{"compound": "slab model of the orthorhombic Pca21 Hf0.5Zr0.5O2 (011) surface (free-standing, 8 cation layers)", "system": "polar axis c, Hf and Zr in alternate planes, at +1.5% biaxial strain, with 1 × (OH⁻ added on the positive face and H⁺ added on the negative face) per 39 Å² cell", "method": "r²SCAN+rVV10", "remark": "not checked against measurements", "distance between cation planes 7 and 8, counting from the positively polarised side [Å]": 1.565}
{"compound": "slab model of the orthorhombic Pca21 HfO2 (101) surface (free-standing, 8 cation layers)", "system": "polar axis c, 1×2 cell, with 3 × (F⁻ added on the positive face and O replaced by F on the negative face) per 73 Å² cell", "method": "r²SCAN+rVV10", "remark": "not checked against measurements", "distance between cation planes 7 and 8, counting from the positively polarised side [Å]": 1.726}
{"compound": "freestanding (100)-oriented tetragonal ZrO2 (P42/nmc) thin film with a thickness of 8 cation layers", "system": "indexed on a 3.6 × 3.6 × 5.2 Å cell, with 3 HF taken up on each face per 37 Å² cell", "method": "r²SCAN+rVV10", "remark": "not checked against measurements; it may have no barrier to the lower form; sensitive to the arrangement of H; only metastable", "interlayer separation Δz between cation planes 7 and 8 (plane 1 on the higher-vacuum-level side) [Å]": 1.696}